With rev-vdW-DF2//r2SCAN+rVV10, we obtain for the reaction Al* + 3 F* + THF(g) → Al vacancy + AlF3(THF)(g) at a top Al atom (originally bonded to 6 F) on α-AlF3(01-12) at its sixfold site (1.92 nm² cell) (remark: not checked against measurements) an overall reaction energy per atom removed of 3.21 eV.
Calculations on NH2O⁻-induced Si–Si cleavage of SiH2(OH)-SiH3 in water (cluster model for Si) (3 additional explicit water molecules, 1 M etchant, associative mechanism) with DLPNO-CCSD(T)/CBS//B3LYP-D4 plus ωB97M-V/SMD solvation (remark: this method missed its lab check) yield a Gibbs energy of the reactant complex relative to the separated reactants (25 °C) of -19.1 kJ/mol, a Gibbs energy of the first transition state relative to the separated reactants (Si-O forms, 25 °C) of 12.8 kJ/mol, a Gibbs energy of the first intermediate relative to the separated reactants (adduct, 25 °C) of -11.4 kJ/mol, a Gibbs energy of the second transition state relative to the separated reactants (Si-Si breaks, 25 °C) of 13.6 kJ/mol, a Gibbs energy of the second intermediate relative to the separated reactants (with the bond broken and a new group on the center, 25 °C) of -5.1 kJ/mol and a Gibbs energy of the third transition state relative to the separated reactants (H transfer, 25 °C) of -1.7 kJ/mol.
Calculations on the Zr(Al)–Ti(Al) complex in wurtzite aluminum nitride (space group P63mc, #186) (charge -1, spin 1/2, about Cs symmetry, nucleus: N with 3 Al at 1.87 to 1.89 Å, 1 Ti at 2.09 Å and 1 Zr at 2.59 Å, 2.59 Å from the atom with the most spin) with PBEsol on HSE06 geometries (remark: the ground state is unsure) yield an isotropic ¹⁴N hyperfine coupling a of -1.54 MHz, an axial ¹⁴N hyperfine coupling b (A∥ = a + 2b) of 1.50 MHz and a net spin on the atom (in its Voronoi cell) of 0.042 electrons.
Calculations on the vanadium interstitial complexed with a substitutional Au dopant in diamond cubic silicon (space group Fd-3m, #227) (charge +1, spin 1/2, about C2v symmetry, nucleus: Au with 4 Si at 2.40 to 2.46 Å and 1 V at 2.75 Å, part of the defect, 2.75 Å from the atom with the most spin) with r2SCAN on HSE06 geometries (remark: the ground state is unsure; may be spin-contaminated) yield a net spin on the atom (in its Voronoi cell) of -0.237 electrons.
With optB88-vdW//rev-vdW-DF2, we obtain for the reaction Rh(cod)(Cp)* + O* → Rh(cyclo[CCH2CH2CHCHCH2CH2CH])(Cp)* + OH* on Rh(211) precovered with 7.9 O per nm² (1.78 nm² cell, cod: 1,5-cyclooctadiene) (remark: the same calculation in rev-vdW-DF2 missed its lab check on clean surfaces' barriers; the surface itself rearranges; the layer rearranges into a higher form than its reference, and a lower one may exist; an adsorbate's ring lies on the surface, and has nearly left its metal; the barrier may be too high, as the path starts above the reactants' lowest state) an activation barrier from the separately adsorbed reactants of 1.23 eV.
Calculations on Si nitride Si-N bond cleavage by OH⁻ (SiF3-NHSiH3 cluster, aqueous phase) (1 extra explicit H2O, 1 M etchant, associative mechanism) with LC-ωPBE-D3(BJ)/SMD//B3LYP-D4 (remark: this method missed its lab check; with so few waters the barrier may be far off; ωB97M-V's Si-N barriers are far below those from measured etch rates) yield a Gibbs energy barrier at 25 °C (largest rise from the reactants or any minimum reached first) of 70.7 kJ/mol and a log10 of the Eyring rate per bond in s⁻¹ (25 °C, 1 mol/L of etchant) of 0.4.
Calculations on one impact of a neutral 5 eV Cl atom on fluorinated (-111) surface of monoclinic HfO2 with 18.3 fluorine atoms per square nanometer (vertical incidence, aimed 0.1 Å from the highest Hf, line passing 0.54 Å from an F at z = +1.8 Å and 0.10 Å from an Hf at z = 0 (z up from the top), slab 0 K, depth below the host's top atom, negative above) with r2SCAN molecular dynamics (remark: the total energy wasn't well conserved; one trajectory, not a mean) yield a kinetic energy of the slab (at 1.3 fs) of 0.00 eV, a kinetic energy of the slab (at 13.3 fs) of 0.00 eV, a kinetic energy of the slab (at 25.4 fs) of 0.02 eV, a kinetic energy of the slab (at 35.6 fs) of 0.87 eV, a kinetic energy of the slab (at 42.8 fs) of 2.32 eV and a kinetic energy of the slab (at 72 fs) of 1.66 eV.
With PBEsol on HSE06 geometries, we obtain for the P(In)–C(P) complex in ZB indium phosphide (charge 0, spin 1/2, about Cs symmetry, nucleus: P with 3 In at 2.56 to 2.58 Å and 1 P at 2.60 Å, with the most spin) (remark: the isotropic part lacks core polarization; in a test radical the isotropic part was over 25% off the all-electron value) an isotropic ³¹P hyperfine coupling a of 594 MHz and an axial ³¹P hyperfine coupling b (A∥ = a + 2b) of 49.4 MHz.
Calculations on a Zn atom (bonded to 4 O at 1.93 to 2.19 Å) in a-In–Ga–Zn–O with cation ratio In:Ga:Zn = 1:3:6 (defect-free quenched configuration #5) with r2SCAN with semicore states (remark: such values missed their lab check; a learned potential made the glass) yield a quadrupole coupling C_Q of ⁶⁷Zn of 26.0 MHz.
Calculations on the reaction Ru(PhEt)* → Ru(cyclo[C(CH2CH2)CHCHCHCHCH])* + H* on Ru(10-15) precovered with 13.3 O per nm² (1.35 nm² cell, PhEt: ethylbenzene) with RPBE//rev-vdW-DF2 (remark: the layer rearranges into a higher form than its reference, and a lower one may exist; the surface itself rearranges; the search may have missed a lower arrangement of the layer) yield a reverse activation barrier from the separately adsorbed products of 1.13 eV.
With binary-encounter-Bethe (BEB) theory on Hartree-Fock orbitals with an ωB97M-V threshold, we obtain for gaseous Hf(EtCp) (name: (ethylcyclopentadienyl)hafnium) (remark: not checked against measurements; its ionization threshold is unsure) an electron-impact ionization rate coefficient (Maxwellian electrons, kT = 2 eV) of 4.3e-15 m³/s and an electron-impact ionization rate coefficient (Maxwellian electrons, kT = 3 eV) of 1.7e-14 m³/s.
Calculations on a shorted capacitor of polar (Pca21) ZrO2 (111) between Ru(0001) electrodes (6 cation planes thick, hcp Ru strained to fit the film, abrupt single-domain model, polarization counted from cubic fluorite, with 1/2 N added for each outermost cation at its top interface, polarized toward the top interface) with RPBE on r2SCAN+rVV10 geometries (remark: not checked against measurements) yield an out-of-plane electric field in the film (negative if it opposes the polarization) of 2.1 MV/cm.
Calculations on a step-edge kink (close-packed B step with triangular microfacets) on the (111) facet of aluminum (space group Fm-3m, #225) (calculated on vicinal (13 15 7) with 8.2 Å wide terraces and a kink–kink distance of 9.9 Å, no reconstruction) with RPBE on rescaled PBEsol geometries (remark: the same calculation in r2SCAN+rVV10 missed its lab check; not converged with the slab's thickness or the k-mesh) yield a kink formation energy of 64 meV, a mean distance between thermal kinks (estimated at 25 °C for independent kinks) of 2.0 nm, a mean distance between thermal kinks (estimated at 200 °C for independent kinks) of 0.97 nm and a mean distance between thermal kinks (estimated at 400 °C for independent kinks) of 0.71 nm.
With r2SCAN, we obtain for gadolinium-doped HfO2 in the polar Pca2_1 phase, Gd on 6.25% of cation sites with compensating V_O on 1.56% of O sites (biaxially strained (+1%) (111) film, single Hf30Gd2O63 SQS, coherent polarization reversal by exchange of the polar and nonpolar spacer layers) (remark: the same calculation in r2SCAN+rVV10 missed its lab check; another path to the same state is lower; real films switch at far lower fields) an intrinsic coercive field from the path's steepest slope (forward) of 13.2 MV/cm and an intrinsic coercive field from the path's steepest slope (backward) of 12.0 MV/cm.
Calculations on the band of the symmetric Zr-O stretch of OH bonded to In and Zr (one mode per cell) at the reacting site after the step O-ZrCl3* + H2O → O-ZrCl2(OH)* + HCl (earlier: ZrCl4 binds at O-H and loses Cl as HCl) on a-InGaZnO4 terminated by OH at an areal density of 6.9 nm⁻² (simulation cell of 1.2 nm²) with rev-vdW-DF2 (remark: one small patch, and a learned potential made the glass; other bonds also changed, which the equation doesn't show; the product may have lower forms) yield a mean length of the stretching bonds of 2.087 Å.
Calculations on MeOH adsorbed on GaN(10-10), with one NH2 on each top Ga and one H on each top N (adsorbed as the whole molecule, 1.01 per square nanometre) with HSE06-D3//r2SCAN+rVV10 (remark: not checked against measurements) yield an adsorption energy (negative if bound) of -0.64 eV.
With PBEsol ΔSCF on r2SCAN+rVV10 geometries, we obtain for an N atom (in C6H16NSi; bonded to 2 C and Si, and to Al of the surface) of the adsorbed product of the step SiH3* → SiH2* + H* (earlier: SiH3(NiPr2) dissociates at its bond to NiPr2) on bare α-Al2O3 (0001) substrate (0.73 nm⁻² coverage) (remark: not checked against measurements; the product may have lower forms) a core-level N 1s binding-energy shift (relative to N bonded to 2 C and Si in gaseous SiH3(NiPr2)) of -0.60 eV.
Calculations on Bi on Sn's site in rutile SnO2 (space group P42/mnm) (charge 0, spin 1/2, about D2h symmetry, nucleus: Sn with 6 O at 2.05 to 2.08 Å, 3.25 Å from the atom with the most spin, mean of 2 alike) with r2SCAN on HSE06 geometries (remark: the isotropic part lacks core polarization) yield an isotropic ¹¹⁹Sn hyperfine coupling a of -211 MHz and an axial ¹¹⁹Sn hyperfine coupling b (A∥ = a + 2b) of 0.65 MHz.
Calculations on Hf_Si near the o-Hf0.5Zr0.5O2(100)/a-SiO2 interface (distance to interface 2 = 2.1 Å, in a-SiO2, O coordination number 4) with HSE06 (remark: one site in one model) yield a net spin moment (charge state +1) of 1 μB, a length of the Hf atom's shortest bond, to O (charge state +1) of 1.890 Å, an intrinsic atomic orbital (IAO) charge of the Hf atom (charge state +1) of 1.65 e and a largest Hirshfeld spin of one atom, on O (charge state +1) of 0.78 μB.
With PBEsol on r2SCAN+rVV10 geometries, we obtain for a free-standing (101) slab of polar orthorhombic (Pca21) ZrO2 with 8 cation layers (c as the polar axis, H⁺ adsorbed on the negative surface and O exchanged for N on the positive surface, 1 of each per cell of area 37 Å²) (remark: not checked against measurements; the bare film is only metastable) an energy change from the bare film (per pair of charges put on the faces, taking up NH3 and giving off H2O, negative if favorable) of -0.088 eV.
With PBEsol, we obtain for 2D HfOI2 (monolayer, NbOI2 prototype) (structural relaxation initialized in a polar state) (remark: not checked against measurements; it has no polar well) a valence band maximum relative to the vacuum above of -5.612 eV and a conduction band minimum relative to the vacuum above of -4.479 eV.
Calculations on an O atom (bonded to 2 In and 2 Zn at 1.93 to 2.24 Å) in a-In–Ga–Zn–O with cation ratio In:Ga:Zn = 5:1:6 (defect-free quenched configuration #5) with r2SCAN with semicore states (remark: such values missed their lab check; a learned potential made the glass) yield a quadrupole coupling C_Q of ¹⁷O of 4.20 MHz.
Calculations on P substituting for Si at the (211) twin boundary in C11b WSi2 (substitutional at the most open Si site, one solute per 0.85 nm²) with r2SCAN (remark: not checked against measurements) yield a segregation energy from a substitutional site in bulk WSi2 (negative if bound) of -0.11 eV.
Calculations on an O atom (bonded to 2 Ge at 1.73 to 1.80 Å with an angle of 140°; 3.7 Å from the defect's centre; 1.8 Å into the amorphous GeO2 from the interface) at a Ge dangling bond (backed by three Ge) (charge -1; 0.6 Å into the Ge from the interface) in a stack of GeO2/Ge(001) interface with r2SCAN ΔSCF on HSE06 geometries (remark: atoms' shifts narrowly missed their lab check; one small model of the interface) yield a core-level O 1s binding-energy shift (relative to the mean line inside the amorphous GeO2 without the defect) of -1.07 eV.